{"compound": "a-InZnO (In:Zn = 1:5)", "system": "Zn atom (bonded to 4 O at 1.99 to 2.04 Å), quenched sample no. 6, free of defects", "method": "r2SCAN with semicore states", "remark": "such values missed their lab check; a learned potential made the glass", "⁶⁷Zn NQCC (C_Q) [MHz]": -14.1}
{"compound": "a-InZnO (In:Zn = 2:1)", "system": "Zn atom (bonded to 5 O; 3.59 Å from the defect) at interstitial H (charge -1; as H on metal; nearest metals Zn at 1.7 Å, In at 1.9 Å, In at 2.7 Å, In at 3.1 Å and In at 3.2 Å)", "method": "HSE06 on r2SCAN geometries", "remark": "such values missed their lab check; a learned potential made the glass; usually not the lowest form at this charge", "⁶⁷Zn NQCC (C_Q) [MHz]": 12.4}
{"compound": "a-GaZnO (Ga:Zn = 1:5)", "system": "Zn atom (bonded to 4 O; to 5 O without the defect; 2.44 Å from the defect) at an O vacancy (charge +2; the missing O was bonded to 1 Ga and 3 Zn; nearest metals Zn at 2.0 Å, Zn at 2.4 Å, Zn at 2.6 Å, Ga at 2.6 Å and Zn at 3.0 Å)", "method": "r2SCAN", "remark": "such values missed their lab check; a learned potential made the glass", "⁶⁷Zn NQCC (C_Q) [MHz]": 28.7, "electric field gradient asymmetry parameter": 0.80}
{"compound": "amorphous Ga-Zn oxide (Ga:Zn = 1:1)", "system": "Zn atom (bonded to 5 O; 2.66 Å from the defect) at an O vacancy holding two H (charge 0; as two H on metals; the missing O was bonded to 2 Ga and 1 Zn; nearest metals Ga at 1.8 Å, Ga at 1.9 Å, Zn at 2.4 Å, Zn at 2.6 Å and Ga at 3.4 Å)", "method": "HSE06 on r2SCAN geometries", "remark": "such values missed their lab check; a learned potential made the glass; includes a lasting rearrangement of the glass", "⁶⁷Zn NQCC (C_Q) [MHz]": 23.5}
{"compound": "a-InZnO (In:Zn = 1:3)", "system": "Zn atom (bonded to 4 O; 3.25 Å from the defect) at an O vacancy holding two H (charge 0; as two H on metals; the missing O was bonded to 1 In and 3 Zn; nearest metals In at 2.0 Å, Zn at 2.1 Å, Zn at 2.1 Å, Zn at 2.3 Å and In at 3.3 Å)", "method": "LAK on r2SCAN geometries", "remark": "such values missed their lab check; a learned potential made the glass", "⁶⁷Zn NQCC (C_Q) [MHz]": -12.9}
{"compound": "a-InZnO (In:Zn = 1:2)", "system": "Zn atom (bonded to 4 O; 2.76 Å from the defect) at an O vacancy (charge +2; the missing O was bonded to 4 Zn; nearest metals Zn at 2.0 Å, Zn at 2.4 Å, Zn at 2.8 Å, Zn at 2.8 Å and Zn at 3.1 Å)", "method": "LAK on r2SCAN geometries", "remark": "such values missed their lab check; a learned potential made the glass; includes a lasting rearrangement of the glass", "⁶⁷Zn NQCC (C_Q) [MHz]": 25.3}
{"compound": "amorphous In-Ga-Zn oxide (In:Ga:Zn = 5:1:6)", "system": "Zn atom (bonded to 5 O; 3.16 Å from the defect) at an O vacancy holding one H (charge -1; as H on metal; the missing O was bonded to 2 In and 1 Ga; nearest metals Ga at 1.6 Å, In at 1.7 Å, In at 2.4 Å, Zn at 3.3 Å and Zn at 3.7 Å)", "method": "r2SCAN", "remark": "such values missed their lab check; a learned potential made the glass; it may ionize in a larger cell; metals trap two of the electrons, and in HSE06 such forms are almost never as stable as charge +1", "⁶⁷Zn NQCC (C_Q) [MHz]": -25.8, "electric field gradient asymmetry parameter": 0.76}
{"compound": "amorphous Ga-Zn oxide (Ga:Zn = 1:2)", "system": "Zn atom (bonded to 4 O; 3.38 Å from the defect) at an O vacancy (charge +2; the missing O was bonded to 1 Ga and 2 Zn; nearest metals Zn at 2.0 Å, Ga at 2.0 Å, Zn at 2.2 Å, Ga at 3.2 Å and Zn at 3.2 Å)", "method": "HSE06 on r2SCAN geometries", "remark": "such values missed their lab check; a learned potential made the glass; includes a lasting rearrangement of the glass", "⁶⁷Zn NQCC (C_Q) [MHz]": 20.1}
{"compound": "amorphous In-Ga-Zn oxide (In:Ga:Zn = 1:3:6)", "system": "Zn atom (bonded to 4 O; 3.60 Å from the defect) at an O vacancy (charge 0; the missing O was bonded to 2 Ga and 1 Zn; nearest metals Ga at 1.0 Å, Ga at 2.0 Å, Zn at 2.4 Å, Zn at 3.1 Å and Zn at 3.6 Å)", "method": "HSE06 on r2SCAN geometries", "remark": "such values missed their lab check; a learned potential made the glass; the sign means little, as η is near 1", "⁶⁷Zn NQCC (C_Q) [MHz]": 16.8}
{"compound": "reduced-density amorphous InGaZnO₄ (ρ = 5.53 g cm⁻³)", "system": "Zn atom (bonded to 4 O; 3.42 Å from the defect) at an O vacancy with one H 2.6 Å away (charge -1; as H on metal; the missing O was bonded to 2 In and 1 Zn; the metals nearest to the vacant site are In at 1.5 Å, In at 1.9 Å, Zn at 3.3 Å, Zn at 3.4 Å and Zn at 3.5 Å)", "method": "HSE06 on r2SCAN geometries", "remark": "such values missed their lab check; a learned potential made the glass; the structure isn't a minimum in HSE06; metals trap two of the electrons, and in HSE06 such forms are almost never as stable as charge +1", "⁶⁷Zn NQCC (C_Q) [MHz]": -14.7}
{"compound": "amorphous In-Ga-Zn oxide (In:Ga:Zn = 1:1:4)", "system": "Zn atom (neighbours O at 1.84, 1.91 and 1.92 Å; nearest metal Zn at 2.98 Å; 2.73 Å from the defect) at interstitial H (charge +1; as a hydroxyl; nearest metals Zn at 2.4 Å, In at 2.5 Å, Zn at 2.5 Å, In at 2.6 Å and Zn at 2.7 Å)", "method": "HSE06 on r2SCAN geometries", "remark": "such values missed their lab check; a learned potential made the glass; includes a lasting rearrangement of the glass", "⁶⁷Zn NQCC (C_Q) [MHz]": 50.6, "electric field gradient asymmetry parameter": 0.69}